DFT results

rhombohedral Al2 As2 Sr1 (R-3m) (at 300 K) was studied in r²SCAN+rVV10, where its lattice thermal conductivity along the a axis within a single 100 nm grain equals 8.7 W/m·K, its lattice thermal conductivity along the b axis within a single 100 nm grain equals 8.7 W/m·K and its single-grain lattice thermal conductivity κl (c axis, 100 nm grain) equals 6.3 W/m·K.

Within r²SCAN+rVV10, InGaSeS (P-3m1) (at 300 K) is found to have a lattice thermal conductivity along the a axis within a single 100 nm grain of 10 W/m·K, a lattice thermal conductivity along the b axis within a single 100 nm grain of 10 W/m·K and a single-grain lattice thermal conductivity κl (c axis, 100 nm grain) of 0.69 W/m·K.